zircon-type hafnium orthosilicate, P incorporated on the Si sublattice next to a vacant O site, charge +1 by DFT-r2SCAN (remark: such values missed their lab check) => initial-state O 1s binding-energy shift from the perfect crystal (one atom 3.4 Å from the defect's centre) 0.27 eV, initial-state O 1s binding-energy shift from the perfect crystal (mean over 2 atoms 3.6 Å from the defect's centre) 0.32 eV, initial-state O 1s binding-energy shift from the perfect crystal (one atom 4.0 Å from the defect's centre) 0.48 eV, initial-state Si 2p binding-energy shift from the perfect crystal (one atom 4.6 Å from the defect's centre) 0.46 eV, initial-state O 1s binding-energy shift from the perfect crystal (one atom 4.7 Å from the defect's centre) 0.55 eV
H/Ge(001)-(2×1), H-covered everywhere but the reaction site, reaction GeH2* → Ge* + H2(g) (elimination from an adsorbed fragment; the group's H leaves with one of its own H atoms) bridging neighbouring atoms of two dimers in one row (Ge and Ge), 2.56 nm² cell by rev-vdW-DF2//r2SCAN+rVV10 (remark: not checked against measurements) => activation barrier 1.43 eV, reverse barrier (from the adsorbed products) 1.15 eV